Simulation summary

compound; system; method; remark; V d-band center (majority spin, in the conduction band) relative to the valence band maximum [eV]; bottom of the majority-spin V d level in the conduction band, above the valence band edge [eV]; top of the V d level in the majority-spin channel of the conduction band above the valence band maximum [eV]; fractional occupation of the majority-spin V d level in the CB [%]; V weight of the majority-spin V d level in the conduction band [%]
hexagonal ZnO (P63mc) with V substituting for 2.78% of the Zn atoms (1.2×10²¹ cm⁻³); periodic dopants in the neutral charge state, lattice vectors of the r2SCAN-relaxed undoped host, spin-orbit effects omitted; HSE06 on r2SCAN geometries; not checked against measurements; 5.20; 4.99; 5.41; 0.0; 60